{"compound": "the reaction CH3CH2I* → CH3CHI* + H* on Ru(0001) precovered with 2.9 tmm per nm²", "system": "1.02 nm² cell, tmm: trimethylenemethane", "method": "harmonic transition-state theory on RPBE//rev-vdW-DF2", "remark": "further bonds break past the saddle", "log₁₀(k_−1/s⁻¹), reverse step, per site with θ = 1 for each reacting adsorbate, T = 300 °C": 5.5, "log10(reaction probability per collision from the gas) at 300 °C, site blocking by the layer ignored": -31.3}
{"compound": "cleavage of SiH3Cl* into SiH3* + Cl* on a tetragonal WSi2(112) slab terminated by Si and pre-covered by 4.8 CH3 per nm²", "system": "supercell area of 1.24 nm²", "method": "harmonic transition-state theory on RPBE//rev-vdW-DF2", "remark": "the barrier may be too high, as the path starts above the reactants' lowest state; the surface itself rearranges; the layer rearranges into a higher form than its reference, and a lower one may exist; DFT didn't follow the whole path", "log₁₀(k_−1/s⁻¹), reverse step, per site with θ = 1 for each reacting adsorbate, T = 300 °C": 3.1, "log10(reaction probability per collision from the gas) at 300 °C, site blocking by the layer ignored": -26.2}
{"compound": "fluorine loss from adsorbed SiH2F (SiH2F* → SiH2* + F*) on the Ni/Si-terminated NiSi(010) slab with bulk axes b < a < c", "method": "harmonic transition-state theory on rev-vdW-DF2", "remark": "this method missed its lab check on barriers", "log₁₀(k_−1/s⁻¹), reverse step, per site with θ = 1 for each reacting adsorbate, T = 300 °C": 5.3}
{"compound": "dissociation of adsorbed H2O2 into 2 adsorbed OH on Mo(110) with 3.6 preadsorbed PF3 per nm²", "system": "supercell area of 1.12 nm²", "method": "harmonic transition-state theory on r2SCAN+rVV10//rev-vdW-DF2", "remark": "the same calculation in rev-vdW-DF2 missed its lab check on clean surfaces' barriers; a lower path, on which other bonds change too, may exist; no saddle, as the path falls straight to the products; may be too fast, as any rise to the separated fragments isn't counted; a reactant or product has no intact minimum", "log₁₀(k_−1/s⁻¹), reverse step, per site with θ = 1 for each reacting adsorbate, T = 300 °C": -37.4}
{"compound": "Si2H6* → SiH3SiH2* + H* over RuSi(110) in the CsCl structure type, Ru/Si-terminated, carrying 2.1 TMM/nm²", "system": "0.97 nm² cell, tmm: trimethylenemethane", "method": "harmonic transition-state theory on r2SCAN+rVV10//rev-vdW-DF2", "remark": "the same calculation in rev-vdW-DF2 missed its lab check on clean surfaces' barriers; a bond is so stretched that an adsorbate may be little more than its pieces", "log₁₀(k_−1/s⁻¹), reverse step, per site with θ = 1 for each reacting adsorbate, T = 300 °C": 6.7}
{"compound": "the reaction Al(CH3)2Cl* → Al(CH3)2* + Cl* on Al/Ni-terminated NiAl(110) precovered with 7.5 CH3 per nm²", "system": "0.94 nm² cell", "method": "harmonic transition-state theory on r2SCAN+rVV10//rev-vdW-DF2", "remark": "the same calculation in rev-vdW-DF2 missed its lab check on clean surfaces' barriers; the layer rearranges into a higher form than its reference, and a lower one may exist; an adsorbed state may be short-lived; the layer has a lower arrangement that the search missed; the barrier may be far too high, as the path may not begin at the reactant's lowest pose", "log₁₀(k_−1/s⁻¹), reverse step, per site with θ = 1 for each reacting adsorbate, T = 300 °C": 3.9}
{"compound": "reaction Zr(MeCp)* + H* → Zr* + MeCpH* on Al-terminated D023-ZrAl3(110)", "system": "MeCpH: 1-methylcyclopentadiene", "method": "harmonic transition-state theory on RPBE//rev-vdW-DF2", "remark": "the path's real top is probably higher; only an estimate, as no saddle converged", "log₁₀(k_−1/s⁻¹), reverse step, per site with θ = 1 for each reacting adsorbate, T = 300 °C": 8.2}
{"compound": "reaction Si2H6* → 2 SiH3* on Si-terminated tetragonal MoSi2(112) precovered with 4.0 N(CH3)2 per nm²", "system": "supercell area of 1.24 nm²", "method": "harmonic transition-state theory on optB88-vdW//rev-vdW-DF2", "remark": "the same calculation in rev-vdW-DF2 missed its lab check on clean surfaces' barriers; an adsorbed state may be short-lived; the barrier may be too high, as the path starts above the reactants' lowest state", "log₁₀(k_−1/s⁻¹), reverse step, per site with θ = 1 for each reacting adsorbate, T = 300 °C": -3.9}
{"compound": "SiH3OC(CH3)(CHC(CH3)(O))(ads) → SiH2OC(CH3)(CHC(CH3)(O))(ads) + H(ads) on Ir(100)", "method": "harmonic transition-state theory on RPBE//rev-vdW-DF2", "remark": "it probably has a faster way to split; the saddle is mainly another motion than the bond's breaking", "log₁₀(k_−1/s⁻¹), reverse step, per site with θ = 1 for each reacting adsorbate, T = 300 °C": -4.8, "log10 of the reaction probability per gas-surface collision at 300 °C": -8.0}
{"compound": "SiH4* dissociation to SiH3* + H* over Si-precovered, Si-terminated Mo3Si(110) (17.7 adatoms/nm²)", "system": "supercell area of 1.35 nm²", "method": "harmonic transition-state theory on optB88-vdW//rev-vdW-DF2", "remark": "the same calculation in rev-vdW-DF2 missed its lab check on clean surfaces' barriers; the surface itself rearranges; the layer rearranges into a lower form than its reference; the saddle has no imaginary mode on a rigid slab; the search may have missed a lower arrangement of the layer", "log₁₀(k_−1/s⁻¹), reverse step, per site with θ = 1 for each reacting adsorbate, T = 300 °C": 0.9}
{"compound": "the reaction Al(CH3)3* → Al(CH3)2* + CH3* on Al-terminated RuAl(100) precovered with 2.5 (EtCp) per nm²", "system": "1.61 nm² cell", "method": "harmonic transition-state theory on RPBE//rev-vdW-DF2", "remark": "the layer rearranges into a higher form than its reference, and a lower one may exist; an adsorbed state may be short-lived; the barrier may be far too high, as the path may not begin at the reactant's lowest pose; the saddle has no imaginary mode on a rigid slab; the search may have missed a lower arrangement of the layer", "log₁₀(k_−1/s⁻¹), reverse step, per site with θ = 1 for each reacting adsorbate, T = 300 °C": 11.4}
{"compound": "the reaction Si2H6* → SiH3SiH2* + H* on Co/Si-terminated CoSi(100) precovered with 8.5 Cl per nm²", "system": "1.17 nm² cell", "method": "harmonic transition-state theory on r2SCAN+rVV10//rev-vdW-DF2", "remark": "the same calculation in rev-vdW-DF2 missed its lab check on clean surfaces' barriers; the surface itself rearranges; the layer rearranges into a higher form than its reference, and a lower one may exist; the slab's lower magnetic state isn't used", "log₁₀(k_−1/s⁻¹), reverse step, per site with θ = 1 for each reacting adsorbate, T = 300 °C": 9.1}
{"compound": "the reaction Rh(acac)(cod)* → Rh(cyclo[CH2CH2CHCHCH2CHCHCH])(acac)* + H* on Rh(211)", "system": "acac: acetylacetonate, cod: 1,5-cyclooctadiene", "method": "harmonic transition-state theory on RPBE//rev-vdW-DF2", "remark": "an adsorbate's ring lies on the surface, and has nearly left its metal", "log₁₀(k_−1/s⁻¹), reverse step, per site with θ = 1 for each reacting adsorbate, T = 300 °C": 0.5}
{"compound": "reaction Co(CH3C(CH2)CH3)(tmeda)Cl* → Co(tmeda)Cl* + CH3C(CH2)CH3* on Al/Co-terminated CoAl(110)", "system": "tmeda: tetramethylethylenediamine", "method": "harmonic transition-state theory on optB88-vdW//rev-vdW-DF2", "remark": "the same calculation in rev-vdW-DF2 missed its lab check on barriers", "log₁₀(k_−1/s⁻¹), reverse step, per site with θ = 1 for each reacting adsorbate, T = 300 °C": 0.1}
{"compound": "elementary step *SiI3CH3 → *SiI2CH3 + *I on the Si/Ti-terminated (131) facet of TiSi2 (C54 structure, a < b < c)", "method": "harmonic transition-state theory on r2SCAN+rVV10//rev-vdW-DF2", "remark": "the same calculation in rev-vdW-DF2 missed its lab check on barriers; it probably has a faster way to split; further bonds break past the saddle", "log₁₀(k_−1/s⁻¹), reverse step, per site with θ = 1 for each reacting adsorbate, T = 300 °C": 1.4, "log10 of the reaction probability per gas-surface collision at 300 °C": 0.0}
{"compound": "the reaction Mo(NH)I* → Mo(HI)N* on Mo/N-terminated β-Mo2N(001)", "method": "harmonic transition-state theory on RPBE//rev-vdW-DF2", "remark": "a lower path, on which other bonds change too, may exist", "log10 kb(300 °C) in s⁻¹, backward reaction": 5.7}